We ran PBEsol ΔSCF on r2SCAN+rVV10 geometries on a C atom (bonded to 3 H and N; C-N 1.45 Å; one of 2 alike) of intact adsorbed Ti(NMe2)4 on bare NiAl(110) (coverage 1.08 per nm²) (remark: not checked against measurements; the hole is probably overscreened in this small cell; a charge-transfer final state, so the main line may lie higher) and found that its ΔBE(C 1s) relative to C bound to 3 H and N in TDMAT vapor, with the surface's pre-adsorption work function φ added is 0.34 eV.

When a C atom (bonded to 2 O and C) of intact adsorbed tBuCOOH on Ru(0001)-(2×2) with 0.25 ML of O in hcp sites (coverage 0.99 per nm²) is calculated with RPBE ΔSCF on r2SCAN+rVV10 geometries (remark: not checked against measurements), the core-level C 1s binding-energy shift (relative to C bonded to 2 O and C in gaseous tBuCOOH, after adding the adsorbate-free surface's work function) is -2.04 eV.

We ran HSE06 ΔSCF on r2SCAN+rVV10 geometries on a C atom (in C4F6; bonded to 2 C and F) of reacted hexafluorobutadiene (turned into C5H3F6 (with CH3 from the slab, on Si)) on silylated SiO2 (α-cristobalite, (101) face) with 2.4 –OSi(CH₃)₃ and 2.4 residual OH per nm² (coverage 0.61 per nm²) (remark: not checked against measurements; one of several forms of this termination; other products may be lower) and found that its core-level C 1s binding-energy shift (relative to C bonded to 2 C and F in gaseous C4F6) is -1.84 eV.

When a C atom (in a molecule with no bond to the surface; bonded to H, O and 2 C) of intact adsorbed iPrOH on hydroxylated α-Al2O3(0001), with 15.3 bridging OH per nm² (coverage 0.73 per nm²) is calculated with r2SCAN ΔSCF on r2SCAN+rVV10 geometries (remark: not checked against measurements), the core-level C 1s binding-energy shift (relative to C bonded to H, O and 2 C in gaseous iPrOH) is -1.08 eV, the initial-state part of the C 1s shift (relative to C bonded to H, O and 2 C in gaseous iPrOH) is -0.17 eV and the final-state (screening) part of the C 1s shift (relative to C bonded to H, O and 2 C in gaseous iPrOH) is -0.91 eV.

When a C atom (bonded to 2 H and 2 C; one of 2 alike) of intact adsorbed (benzene)(1,3-cyclohexadiene)ruthenium on adsorbate-free Mo(110) (coverage 0.89 per nm²) is calculated with r2SCAN ΔSCF on r2SCAN+rVV10 geometries (remark: not checked against measurements; partly dissociated, with a bond stretched by over 18%; the hole is probably overscreened in this small cell; a charge-transfer final state, so the main line may lie higher), the core-level C 1s binding-energy shift (relative to C bonded to 2 H and 2 C in gaseous Ru(C6H6)(chd), after adding the adsorbate-free surface's work function) is 0.38 eV and the final-state (screening) part of the C 1s shift (relative to C bonded to 2 H and 2 C in gaseous Ru(C6H6)(chd), after adding the adsorbate-free surface's work function) is -1.66 eV.

We ran HSE06 ΔSCF on r2SCAN+rVV10 geometries on a C atom (in C5H7O2; bonded to H and 2 C) of reacted acetylacetone (enol) (split into C5H7O2 (on Hf) and H (on O)) on HfO2(-111) (monoclinic, clean surface) (coverage 0.76 per nm²) (remark: not checked against measurements; other products may be lower) and found that its C 1s BE shift (ref. C bound to H and 2 C in Hacac vapor) is -0.60 eV.

When a C atom (in CH3; bonded to 3 H, and to Si of the surface) of reacted AlMe2(OiPr) (split into C4H10AlClO (with Cl from the slab, with no bond to the surface) and CH3 (on Si)) on chlorine-passivated Si(100)-2×1 surface with a single Cl on every dimer atom (coverage 0.85 per nm²) is calculated with r2SCAN ΔSCF on r2SCAN+rVV10 geometries (remark: not checked against measurements; other products may be lower), the C 1s binding energy shift relative to C bonded to 3 H and Al in gas-phase AlMe2(OiPr) is -0.29 eV, the initial-state part of the C 1s shift (relative to C bonded to 3 H and Al in gaseous AlMe2(OiPr)) is 1.80 eV and the final-state (screening) part of the C 1s shift (relative to C bonded to 3 H and Al in gaseous AlMe2(OiPr)) is -2.09 eV.

When a C atom (in C2H6AlCl; bonded to 3 H and Al, and to Ti of the surface; one of 2 alike) of reacted AlMe2Cl (inserted into a surface bond) on bare, unpassivated (001) surface of the C54 polymorph of TiSi2 (coverage 0.64 per nm²) is calculated with RPBE ΔSCF on r2SCAN+rVV10 geometries (remark: not checked against measurements; the thin slab distorts; the surface is metastable, as it has a lower form; other products may be lower), the C 1s core-level shift (CLS) referenced to C coordinated by 3 H and Al in the free AlMe2Cl molecule, aligned to the vacuum level by adding the adsorbate-free surface's work function is -2.20 eV.